Calculated properties

Ag1 F12 Nb2 in P-1, triclinic by rVV10 → electronic density of states near the Fermi level (within about 0.4 eV) 0.214 states/eV per atom, modulus of rigidity (Hill average) 7.99 GPa, polycrystalline Young's modulus (Hill) 20.86 GPa, Poisson's ratio (Voigt–Reuss–Hill average) 0.306
TiMo2Ge6 in C222, neutral Ti-on-Ge antisite (next to 5 Ge, 2 Mo and 3 Ti), 36-atom cell by HSEsol → electronic density of states near the Fermi level (within about 0.4 eV) 0.279 states/eV per atom
SrRhCoSn2 in P4/nmm by r²SCAN → electronic density of states near the Fermi level (within about 0.4 eV) 0.709 states/eV per atom
Ag1 Hf1 Zn14 in Amm2, orthorhombic by r²SCAN → electronic density of states near the Fermi level (within about 0.4 eV) 0.281 states/eV per atom
Ba7 Bi3 O2 in I4/mmm, tetragonal by DFT-LDA → electronic density of states near the Fermi level (within about 0.4 eV) 0.459 states/eV per atom
In1 Pd1 in C2/m, monoclinic, neutral point defect Pd_In (next to 5 In and 6 Pd), 30-atom host supercell by SG4 → electronic density of states near the Fermi level (within about 0.4 eV) 0.410 states/eV per atom
Sb6 Y5 Zr1 in C2/m, monoclinic, neutral point defect V_Y (site 2 of 3), 36-atom host supercell by v2-sregTM → electronic density of states near the Fermi level (within about 0.4 eV) 0.241 states/eV per atom
As1 In3 N1 Sb1 in Imm2, orthorhombic by optPBE-vdW → electronic density of states near the Fermi level (within about 0.4 eV) 0.222 states/eV per atom
As1 Ca1 in P-62m, hexagonal by GGA-PBEsol → electronic density of states near the Fermi level (within about 0.4 eV) 0.142 states/eV per atom
WPt3 in Pmmn, neutral W-on-Pt antisite (site 2 of 2), 32-atom cell by HISS → electronic density of states near the Fermi level (within about 0.4 eV) 0.416 states/eV per atom
Ag1 Ba2 Sr1 in R3m, rhombohedral, neutral point defect Hᵢ, 28-atom host supercell by r2SCAN+SOC → electronic density of states near the Fermi level (within about 0.4 eV) 1.101 states/eV per atom
B2 Ta3 in P4/mbm, tetragonal, point defect Ga_B, doped with 25% gallium by r²SCAN (remark: doubtful: the average over energy may be far from the value at the Fermi level itself, and can even change the other way) → electronic density of states near the Fermi level (within about 0.4 eV) 0.312 states/eV per atom
Bi1 Te2 Y3 in C2/m, monoclinic, point defect La_Y (site 2 of 2), 1-in-15 replacement by HSE → electronic density of states near the Fermi level (within about 0.4 eV) 0.387 states/eV per atom
Ca1 Cu1 O2 in P4/mmm, tetragonal, point defect N_O, 1-in-16 replacement by r2SCAN+D4 → electronic density of states near the Fermi level (within about 0.4 eV) 0.302 states/eV per atom
Cu2 La1 O4 Sb2 Se2 in Fmmm, orthorhombic, point defect Cd_Cu, 1-in-6 replacement by r²SCAN (remark: doubtful: the average over energy may be far from the value at the Fermi level itself, and can even change the other way) → electronic density of states near the Fermi level (within about 0.4 eV) 0.205 states/eV per atom
Nb1 Pt3 S2 Se8 Ta1 in Cm, monoclinic by MS0 → electronic density of states near the Fermi level (within about 0.4 eV) 0.312 states/eV per atom
Ti4WGe3 in C2/c, neutral Ge vacancy (next to 2 Ge and 8 Ti), 32-atom cell by GGA-PBEsol (remark: doubtful: it relaxed to a cell whose proportions differ from the given one's by over 8%) → electronic density of states near the Fermi level (within about 0.4 eV) 0.903 states/eV per atom
A15 Nb₃Te by OFR2 → electronic density of states near the Fermi level (within about 0.4 eV) 0.517 states/eV per atom
Ti8AgPdZn2 in I4/mmm by r²SCAN → electronic density of states near the Fermi level (within about 0.4 eV) 0.668 states/eV per atom, modulus of rigidity (Hill average) 60.00 GPa, polycrystalline Young's modulus (Hill) 155.9 GPa, ΔE_mix vs. P4/mmm Ti₄AgZn and P4/mmm Ti₄PdZn 6.721 meV per atom, Poisson's ratio (Voigt–Reuss–Hill average) 0.299, polycrystalline longitudinal sound velocity 5.821 km/s
Mo3 N4 Ti1 in P6₃/mmc, hexagonal, point defect C_N (next to 6 Mo), doped with 12.5% carbon by MVS → electronic density of states near the Fermi level (within about 0.4 eV) 0.415 states/eV per atom
Nb5 Se4 in I4/m, tetragonal, point defect Y_Nb (7-fold site), 1-in-15 replacement by r2SCAN+SOC → electronic density of states near the Fermi level (within about 0.4 eV) 0.491 states/eV per atom
Ca2 Pd1 Pt2 Sr2 in R3m, rhombohedral by SOGGA11 → electronic density of states near the Fermi level (within about 0.4 eV) 0.364 states/eV per atom, ΔE_mix vs. R-3m Ca₄Pt₂Pd and R-3m Sr₄Pt₂Pd 21.04 meV per atom
ordered Hf₀.₅Ti₀.₅TaO₄ in Cm, monoclinic, point defect P_O (site 4 of 8), 1-in-24 replacement by HSE (remark: doubtful: the cell isn't fully relaxed) → electronic density of states near the Fermi level (within about 0.4 eV) 0.089 states/eV per atom
Mo1 Nb11 in C2/m, monoclinic, neutral point defect V_Nb (site 2 of 5), 36-atom host supercell by GGA-PBEsol → electronic density of states near the Fermi level (within about 0.4 eV) 1.279 states/eV per atom
Al2 V1 in Fddd, orthorhombic, point defect Ge_Al (next to 8 Al and 4 V), 1-in-32 replacement by GGA-PBEsol (remark: doubtful: it relaxed to a cell whose proportions differ from the given one's by over 8%) → electronic density of states near the Fermi level (within about 0.4 eV) 0.692 states/eV per atom
ordered Ge₃.₅Si₁.₅C₃ in Cm, monoclinic, point defect P_C (site 1 of 6), doped with 16.7% phosphorus by GFN1-xTB (tight binding) → electronic density of states near the Fermi level (within about 0.4 eV) 0.206 states/eV per atom
Mo7 V1 in R-3m, rhombohedral by r²SCAN → electronic density of states near the Fermi level (within about 0.4 eV) 0.526 states/eV per atom
Au3 Cu5 in Cmmm, orthorhombic by GGA-PBEsol → electronic density of states near the Fermi level (within about 0.4 eV) 0.280 states/eV per atom
Ge1 Y1 in C2/c, monoclinic by HSE → electronic density of states near the Fermi level (within about 0.4 eV) 0.499 states/eV per atom
Ga4NAs3 in Amm2, neutral Ga vacancy (next to 2 N), 32-atom cell by HSE12s → electronic density of states near the Fermi level (within about 0.4 eV) 0.241 states/eV per atom
As1 Ba1 Ga1 Rh2 in I4mm, tetragonal, point defect Pb_As, 1-in-5 replacement by optPBE-vdW → electronic density of states near the Fermi level (within about 0.4 eV) 0.364 states/eV per atom
Ag1 Ba1 In1 Mg2 in I4mm, tetragonal, point defect Zn_Ag, doped with 20% zinc by sX-LDA → electronic density of states near the Fermi level (within about 0.4 eV) 0.658 states/eV per atom